Mo replacing Si (site 3 of 3) in 6H-SiC [P63mc] (1 in 24) was studied in mBEEF, where its net spin moment of the cell equals 2 μB and its largest spin moment on one atom equals 1.599 μB.
Within r2SCAN-L, a neutral Cr vacancy defect in 2H-CrS2 [P63/mmc] (24-atom cell) is found to have a net spin moment of the cell of 3.996 μB and a largest spin moment on one atom of 1.730 μB.
Within vdW-DF-cx, Pt replacing Bi in rhombohedral BiAlO3 (1 in 8) is found to have a net spin moment of the cell of 1 μB and a largest spin moment on one atom of 0.572 μB.
P replacing S in NaCNS [Pnma] (1 in 8) was studied in r2SCAN meta-GGA, where its net spin moment of the cell equals 1 μB and its largest spin moment on one atom equals 0.198 μB.
Bi replacing S in Cs2NbSBr5 [I4mm] (1 in 4) was studied in r2SCAN meta-GGA, where its net spin moment of the cell equals 1 μB and its largest spin moment on one atom equals 0.530 μB.
Within r2SCAN+rVV10, Co replacing Mg in wolframite-type MgWO4 [P2/c] (1 in 8) is found to have a net spin moment of the cell of 3 μB and a largest spin moment on one atom of 2.615 μB.
Pb substituting for Al in Al2O3 [Pbcn] (1 in 16) was studied in r2SCAN meta-GGA, where its net spin moment of the cell equals 1 μB.
As replacing O (site 1 of 6) in zinc bismuth vanadium oxide Zn2BiVO6 [P-1] (1 in 24) was studied in DFT-LDA, where its net spin moment of the cell equals 1 μB and its largest spin moment on one atom equals 0.663 μB.
Within DFT-LDA, neutral H in an interstitial position in MgCdSSe [P3m1] (48-atom cell) (remark: doubtful: the moment doesn't fit the electron count, so bands are partly filled on this k-mesh) is found to have a net spin moment of the cell of 0.582 μB and a largest spin moment on one atom of 0.068 μB.
Within r2SCAN+rVV10, Pt replacing Ge (site 2 of 3) in wollastonite-type CaGeO3 (1 in 6) is found to have a net spin moment of the cell of 2 μB and a largest spin moment on one atom of 0.698 μB.
Within r2SCAN meta-GGA, a neutral Rb vacancy defect in RbHS [R3m] (36-atom cell) (remark: doubtful) is found to have a net spin moment of the cell of 0.457 μB and a largest spin moment on one atom of 0.045 μB.
Within optB88-vdW, a neutral Sc vacancy (site 2 of 2) in Sc2In3Ga3N8 [Cm] (32-atom cell) (remark: doubtful: the cell, or its vacuum, may be too small for this result) is found to have a net spin moment of the cell of 1 μB and a largest spin moment on one atom of 0.672 μB.
Within DFT-LDA, a neutral Al vacancy defect (next to 4 P) in Ga2Al2P3As [P3m1] (32-atom cell) (remark: doubtful: the moment doesn't fit the electron count, so bands are partly filled on this k-mesh) is found to have a net spin moment of the cell of 1.104 μB and a largest spin moment on one atom of 0.421 μB.
Within TASK, a neutral Se vacancy in NaCrSe2 [P-3m1] (36-atom cell) is found to have a net spin moment of the cell of 29.01 μB and a largest spin moment on one atom of 3.780 μB.
Within r2SCAN meta-GGA, Ni replacing Cu in copper aluminum telluride CuAlTe2 [I-42d] (1 in 8) is found to have a net spin moment of the cell of 1 μB.
Neutral F in an interstitial position in CsGeO6I [P312] (27-atom cell) was studied in DFT-LDA, where its net spin moment of the cell equals 1 μB and its largest spin moment on one atom equals 0.397 μB.